Simulation summary

Al2O3/In0.5Ga0.5As(110), As atom (bonded to 2 Ga at 2.42 to 2.54 Å, 1 Al at 2.51 Å and 1 In at 2.62 Å; 1.5 Å from the defect's centre; 0.7 Å into the In0.5Ga0.5As from the interface) at an As dangling bond (backed by two Ga and one In) with added F (charge -2; 0.7 Å into the amorphous Al2O3 from the interface) in a stack by HSE06 (remark: one small model of the interface; the alloy is an ordered stand-in; the passivant doesn't stay bonded at the defect; the defect has rebonded away from its first site) -> net charge on As from ground-state IAO population analysis -0.25 e